Calculated properties

We ran r²SCAN on SnRhLu (P6̄2m) and found that its computed band gap is 0.00 eV. We ran HSE06 on MnNb2Se6 (C2/m) and found that its computed band gap is 0.00 eV.